Calculated properties

Zn3WN4 (Pmn21), Zn migration by the vacancy mechanism, charge: 2, path: the easiest that leads in all three directions
functional: r²SCAN on a learned potential's paths
migration energy for three-dimensional diffusion: 1.36 eV

Ba3SrTa2O9 (P63/mmc), Ba migration by the interstitial mechanism, charge: 2, path: the easiest that leads in all three directions
functional: r²SCAN on a learned potential's paths
migration energy for three-dimensional diffusion: 0.54 eV

CaScO(BO3) (Pnma), Ca migration by the vacancy mechanism, charge: 2, path: the easiest that leads in all three directions
functional: r²SCAN on a learned potential's paths
migration energy for three-dimensional diffusion: 4.09 eV

BaO4Y2 (Pnma), oxygen vacancy migration, ion charge: -2, path: the easiest that leads in all three directions
functional: r²SCAN on a learned potential's paths
migration energy for three-dimensional diffusion: 1.46 eV

S6TaZr2 (C2/m), sulfur hopping between interstitial positions, path: the easiest that leads in all three directions
functional: r²SCAN+rVV10 on a learned potential's paths
migration energy for three-dimensional diffusion: 2.20 eV

PdTe2 (P-3m1), tellurium vacancy migration, path: the easiest that leads in all three directions
functional: r²SCAN+rVV10 on a learned potential's paths
migration energy for three-dimensional diffusion: 1.88 eV

LaPt2AlSi (P4/nmm), Pt migration by the interstitial mechanism, path: the easiest that leads in all three directions
functional: r²SCAN on a learned potential's paths
migration energy for three-dimensional diffusion: 1.53 eV

Cr3Si-type AlMo3, molybdenum vacancy migration, path: the easiest that leads in all three directions
functional: r²SCAN on a learned potential's paths
migration energy for three-dimensional diffusion: 3.44 eV

FeO6Sr2Ta (P2_1/c), strontium vacancy migration, ion charge: 2, path: the easiest that leads in all three directions
functional: r²SCAN+U on a learned potential's paths
migration energy for three-dimensional diffusion: 3.53 eV

BaZrWO6 (P-31c), Ba migration by the interstitial mechanism, charge: 2, path: the easiest that leads in all three directions
functional: r²SCAN on a learned potential's paths
migration energy for three-dimensional diffusion: 3.53 eV

BLaRh2Zn2 (P4/mmm), boron vacancy migration, path: the easiest that leads in all three directions
functional: r²SCAN on a learned potential's paths
migration energy for three-dimensional diffusion: 3.79 eV

LaO9V3 (P2_1/m), lanthanum hopping between interstitial positions, ion charge: 3, path: the easiest that leads in all three directions
functional: r²SCAN on a learned potential's paths
migration energy for three-dimensional diffusion: 2.47 eV

Hf2S (P63/mmc), S migration by the vacancy mechanism, path: the easiest that leads in all three directions
functional: r²SCAN on a learned potential's paths
migration energy for three-dimensional diffusion: 4.20 eV

CdO6Sr2Te (P2_1/c), strontium vacancy migration, ion charge: 2, path: the easiest that leads in all three directions
functional: r²SCAN on a learned potential's paths
migration energy for three-dimensional diffusion: 2.67 eV

MgHfO3 (R3c), O migration by the vacancy mechanism, charge: -2, path: the easiest that leads in all three directions
functional: r²SCAN on a learned potential's paths
migration energy for three-dimensional diffusion: 0.88 eV

CuAu-type In0.5Ga0.5P, indium hopping between interstitial positions, ion charge: 3, path: the easiest that leads in all three directions
functional: r²SCAN on a learned potential's paths
migration energy for three-dimensional diffusion: 0.95 eV